{"formula": "Ga2InNd2", "sg": "P4/mbm", "xc": "r2SCAN+rVV10, from the optical spectrum", "plasma energy of the free electrons [eV]": 2.93}
{"formula": "Ca4SbBr5", "sg": "C2/m", "xc": "r2SCAN+rVV10", "energy of formation [eV/atom]": -2.0}
{"formula": "zincblende ZnS", "sg": "F-43m", "xc": "r2SCAN+rVV10", "shear modulus [GPa]": 35, "Young's modulus [GPa]": 93, "measured": "shear modulus = 32.3 GPa (sphalerite), Young's modulus = 74.5 GPa (Cleartran grade)"}
{"formula": "InSiTe3", "sg": "P-31m", "xc": "r2SCAN, of the electrons alone, at long wavelengths", "birefringence": 0.602, "refractive index": 3.319}
{"formula": "CuCa2N2", "sg": "I4/mmm", "xc": "r2SCAN+rVV10", "remark": "the magnetic order is undecided", "net moment [μB/atom]": 0.2}
{"formula": "AsS2", "sg": "P2_1", "xc": "r2SCAN, static, by perturbation theory", "largest static d for like polarisations [pm/V]": 35.69, "powder-averaged static d [pm/V]": 15.47}
{"formula": "InGeTe3", "sg": "P-31m", "case": "temperature: 900, carriers: electrons, doping: 19", "xc": "AMSET, without screening, in r2SCAN with spin-orbit coupling", "Seebeck coefficient with 10¹⁹ electrons per cm³ at 900 K by AMSET [μV/K]": -430}
{"formula": "Rh2CaGe2", "sg": "I4/mmm", "xc": "phonons alone in r2SCAN, at 300 K", "mean free path of electrons at 300 K in r2SCAN, with any correction for spin-orbit coupling [nm]": 14.4, "phonon-limited resistivity at 300 K [μΩ cm]": 13.18}
{"formula": "InS", "sg": "P6_3/mmc", "case": "gap: HSE06, wavelength: 589, thickness: 500", "xc": "r2SCAN with spin-orbit coupling, by independent particles and with the shift to HSE06's gap, where absorption reaches 1 per μm", "photon energy at which absorption reaches 1 per μm with spin-orbit coupling [eV]": 1.79}
{"formula": "stannite CuZn2InS4", "sg": "I-42m", "case": "temperature: 300, mass of: S, mass: 79.0", "xc": "Boltzmann equation in r2SCAN, with S's mass set to 79", "mean lattice thermal conductivity at 300 K by the Boltzmann equation in r2SCAN, with one element's mass changed [W/(m K)]": 9.53, "lattice thermal conductivity in its best direction at 300 K by the Boltzmann equation in r2SCAN, with one element's mass changed [W/(m K)]": 9.60, "lattice thermal conductivity in its worst direction at 300 K by the Boltzmann equation in r2SCAN, with one element's mass changed [W/(m K)]": 9.40, "ratio of the best direction's lattice thermal conductivity to the worst's at 300 K by the Boltzmann equation in r2SCAN, with one element's mass changed": 1.02, "mean lattice thermal conductivity with one isotope of each element at 300 K by the Boltzmann equation in r2SCAN, with one element's mass changed [W/(m K)]": 9.62, "mean width of the phonons, as a share of their frequency, at 300 K by the Boltzmann equation in r2SCAN, with one element's mass changed [%]": 1.54}
{"formula": "Y2WO6", "sg": "P2/c", "xc": "r2SCAN meta-GGA", "lattice thermal conductivity along a at 300 K by the Boltzmann equation in r2SCAN [W/(m K)]": 4.38, "lattice thermal conductivity along b at 300 K by the Boltzmann equation in r2SCAN [W/(m K)]": 5.72, "lattice thermal conductivity along c at 300 K by the Boltzmann equation in r2SCAN [W/(m K)]": 4.19, "free path beyond which half of the heat is carried at 300 K by the Boltzmann equation in r2SCAN [nm]": 41.2, "mean lattice thermal conductivity with one isotope of each element at 300 K by the Boltzmann equation in r2SCAN [W/(m K)]": 4.75, "share of the heat-carrying phonons' scattering that is by four-phonon collisions at 300 K by the Boltzmann equation in r2SCAN [%]": 3.1}
{"formula": "Sc2GeTe4", "sg": "C2/m", "xc": "r2SCAN meta-GGA", "shear modulus [GPa]": 24, "Young's modulus [GPa]": 60}
{"formula": "VMgO3", "sg": "Cmcm", "case": "temperature: 300, mass of: O, mass: 64.0", "xc": "Boltzmann equation in r2SCAN+U, with O's mass set to 64", "mean width of the phonons, as a share of their frequency, at 300 K by the Boltzmann equation in r2SCAN+U, with one element's mass changed [%]": 1.47, "share of the lattice thermal conductivity that is tunnelling between modes at 300 K by the Boltzmann equation in r2SCAN+U, with one element's mass changed [%]": 2.51, "share of the heat-carrying phonons' scattering that is by four-phonon collisions at 300 K by the Boltzmann equation in r2SCAN+U, with one element's mass changed [%]": 25.0, "free path beyond which half of the heat is carried at 300 K by the Boltzmann equation in r2SCAN+U, with one element's mass changed [nm]": 15.5}
{"formula": "CuTlPSe3", "sg": "P2_1/c", "xc": "Boltzmann equation in r2SCAN+rVV10", "mean width of the phonons, as a share of their frequency, at 300 K by the Boltzmann equation in r2SCAN [%]": 10.38}
{"formula": "anti-Ruddlesden–Popper Ca4As2O", "sg": "I4/mmm", "xc": "r2SCAN+rVV10", "volume [Å³/atom]": 22}
{"formula": "Mg4Nb2O9", "sg": "P21/c", "xc": "HSE06 hybrid DFT", "remark": "without LO-TO splitting", "top optical phonon [cm-1]": 836}
{"formula": "antiperovskite InNd3C", "xc": "r2SCAN meta-GGA", "remark": "4f moments left out", "net moment [μB/atom]": 0.0}
{"formula": "AlBiTeCl4", "sg": "I-4", "xc": "r2SCAN meta-GGA", "density [g/cm³]": 3.75, "energy above competing phases [meV/atom]": -8, "cohesive energy [eV/atom]": 3.23}
{"formula": "Ra3Ga", "sg": "P63/m", "xc": "r2SCAN meta-GGA", "energy of formation [eV/atom]": -0.1}
{"formula": "SnHgS3", "sg": "C222_1", "case": "temperature: 300, grain: 20", "xc": "Boltzmann equation in r2SCAN", "mean lattice thermal conductivity at 300 K by the Boltzmann equation in r2SCAN [W/(m K)]": 0.66, "lattice thermal conductivity in its worst direction at 300 K by the Boltzmann equation in r2SCAN [W/(m K)]": 0.53, "ratio of the best direction's lattice thermal conductivity to the worst's at 300 K by the Boltzmann equation in r2SCAN": 1.52, "mean width of the phonons, as a share of their frequency, at 300 K by the Boltzmann equation in r2SCAN [%]": 3.75, "share of the lattice thermal conductivity that is tunnelling between modes at 300 K by the Boltzmann equation in r2SCAN [%]": 12.85, "mean lattice thermal conductivity in r2SCAN at 300 K in grains of 20 nm [W/(m K)]": 0.403}
{"formula": "Ni3Y2Si5 (130) surface", "sg": "Ibam", "case": "non-spin-polarized", "xc": "r2SCAN meta-GGA", "surface energy [J/m2]": 1.6}
{"formula": "L12 Pd3Mn (221) surface", "sg": "Pm-3m", "xc": "r2SCAN meta-GGA", "surface energy [J/m2]": 1.7}
{"formula": "Ca6Bi3O", "sg": "Cc", "case": "(13-1) surface", "xc": "r2SCAN+rVV10", "surface energy [J/m2]": 0.6}
{"formula": "Ag2CaSi2", "sg": "I4/mmm", "xc": "r2SCAN meta-GGA", "volume [Å³/atom]": 19}
{"formula": "GaMgAgTe3 (510) surface", "sg": "C222_1", "xc": "r2SCAN+rVV10", "remark": "perhaps lowered by a distortion", "surface energy [J/m2]": 0.5}
{"formula": "InNb2C MAX phase", "sg": "P6_3/mmc", "xc": "r2SCAN, from the Fermi surface", "mean plasma frequency [eV]": 4.19}
{"formula": "Mn7C3", "sg": "Pnma", "xc": "r2SCAN meta-GGA", "energy of formation [eV/atom]": 0.0, "measured": "formation enthalpy = -112.2 kJ/mol (298 K)"}
{"formula": "monoclinic FeUGe (001) surface", "sg": "P2_1/m", "xc": "r2SCAN meta-GGA", "work function [eV]": 2.4}
{"formula": "Sc2Si", "sg": "Pnma", "xc": "r2SCAN meta-GGA", "mean ε2 of the transitions between bands from 800 to 2500 nm": 19.8, "mean absorption of a small sphere in water from 700 to 1350 nm [μm² per μm³]": 5.4, "mean absorption of a small sphere in water from 400 to 700 nm [μm² per μm³]": 13.7}
{"formula": "Pt3Pr3Sb4", "sg": "I-43d", "xc": "r2SCAN meta-GGA", "width of the hyperbolic range of photon energy [eV]": 0.00, "chroma C*": 5, "lightness L*": 71, "redness a*": -5, "yellowness b*": 0.0, "least plasma energy over polarisations [eV]": 1.47}
{"formula": "RbO3", "sg": "P2_1/c", "xc": "r2SCAN, with HSE06's ε∞", "highest vibration at Γ, with the longitudinal shift [cm⁻¹]": 1087}
{"formula": "Sn4SrO9", "sg": "P321", "xc": "HSE06 hybrid DFT", "net moment [μB/atom]": 0.0}